First-principles data

| compound | symmetry | system | functional | remark | result |
|---|---|---|---|---|---|
| GeScSbSe | P3m1 | - | SevenNet-l3i5+D3(BJ) (machine-learned potential) | - | min. optical phonon freq. at Γ (imag. as negative) -30.28 1/cm |
| WO$_{3}$ (tungsten trioxide) | P-42$_{1}$m | ε$_{biax}$ = +1.5% in the (001) plane, all other strains zero | HSE | - | min. optical phonon freq. at Γ (imag. as negative) 70.85 1/cm |
| PbGe | Cm | constrained to the SnGe lattice | PET-MAD-S 1.6 (machine-learned potential) | - | min. optical phonon freq. at Γ (imag. as negative) 19.33 1/cm |
| CrGe | P213 | +1.5% biaxial strain in the (001) plane | MACE-MPA-0 (machine-learned potential) | - | min. optical phonon freq. at Γ (imag. as negative) 105.0 1/cm |
| AgLaSb | P-6m2 | - | r²SCAN | - | min. optical phonon freq. at Γ (imag. as negative) 18.17 1/cm |
| CuNiSb$_{2}$ | P-3m1 | (11-20) in-plane biaxial strain of -1% | HSE | - | min. optical phonon freq. at Γ (imag. as negative) 111.6 1/cm |
| L12 CoNi$_{3}$ | - | - | HISS | - | min. optical phonon freq. at Γ (imag. as negative) 220.2 1/cm |
| SiO$_{2}$ (silica) | Pnma | - | r²SCAN | - | min. optical phonon freq. at Γ (imag. as negative) 100.2 1/cm |
| TaF$_{4}$ (tantalum tetrafluoride) | I4/mmm | (001) in-plane biaxial strain of -1% | LDA | - | min. optical phonon freq. at Γ (imag. as negative) 117.6 1/cm |
| Al2NP | R3m | - | PET-OMat-S (machine-learned potential) | - | min. optical phonon freq. at Γ (imag. as negative) 156.6 1/cm |
| Mn (manganese) | R-3m | under 5 GPa pressure | MEAM (force field) | - | min. optical phonon freq. at Γ (imag. as negative) 78.20 1/cm |
| TaMo5 | Cmmm | at 10 GPa | r²SCAN | - | min. optical phonon freq. at Γ (imag. as negative) 170.3 1/cm |
| TiNiAs | P63/mmc | - | HSE12s | - | min. optical phonon freq. at Γ (imag. as negative) -152.8 1/cm |
| AlGa$_{5}$N$_{6}$ | Cmmm | - | r²SCAN | - | min. optical phonon freq. at Γ (imag. as negative) 160.3 1/cm; average electronic part of the relative permittivity 6.801; directionally averaged long-wavelength refractive index 2.608 |
| EuB2 | I4/mmm | - | PET-OMat-S (machine-learned potential) | not the ground state | min. optical phonon freq. at Γ (imag. as negative) 143.7 1/cm |
| Ti$_{2}$Ge$_{5}$C$_{7}$ | R3m | (0001) in-plane biaxial strain of +1.2% | r²SCAN | - | min. optical phonon freq. at Γ (imag. as negative) 59.37 1/cm; average electronic part of the relative permittivity 10.06; directionally averaged long-wavelength refractive index 3.172 |
| SnPtPd$_{2}$ | P4/mmm | (001) in-plane biaxial strain of -1.5% | rVV10 | - | min. optical phonon freq. at Γ (imag. as negative) 87.95 1/cm |
| rutile ruthenium dioxide | - | (001) in-plane biaxial strain of -0.75% | PET-OMat-S (machine-learned potential) | - | min. optical phonon freq. at Γ (imag. as negative) 193.6 1/cm |
| ZrN$_{2}$O$_{6}$F$_{2}$ | P-3m1 | - | HSE06+D3 | - | min. optical phonon freq. at Γ (imag. as negative) -102.0 1/cm |
| Be$_{4}$HgSe$_{2}$Te$_{3}$ | R3m | - | r²SCAN | - | min. optical phonon freq. at Γ (imag. as negative) 15.16 1/cm |
| V3In | Pm-3n | - | BEEF-vdW | - | min. optical phonon freq. at Γ (imag. as negative) 62.49 1/cm |
| AgNiMg$_{2}$ | P4/mmm | - | GGA-PBEsol | - | min. optical phonon freq. at Γ (imag. as negative) 111.8 1/cm |
| Mg$_{4}$N$_{2}$Se | Cmcm | - | PET-OMat-S (machine-learned potential) | - | min. optical phonon freq. at Γ (imag. as negative) 99.82 1/cm; lattice thermal conductivity at 300 K, averaged over x, y and z 3.282 W m-1 K-1; average κ$_{L}$ at 300 K (isotopically pure) 3.328 W m-1 K-1 |
| Rh2AuGe | P4/mmm | on the lattice of Rh2CuGe | PET-OMat-S (machine-learned potential) | - | min. optical phonon freq. at Γ (imag. as negative) 40.49 1/cm |